{"formula": "P3W2", "sg": "P63/mmc", "xc": "vdW-DF-cx", "D(E) averaged from about 0.2 eV below to about 0.2 eV above E_F [states/eV per atom]": 0.649}
{"formula": "Hf2NTa", "sg": "Cmmm", "xc": "HSE", "formation energy [eV atom⁻¹]": -0.8}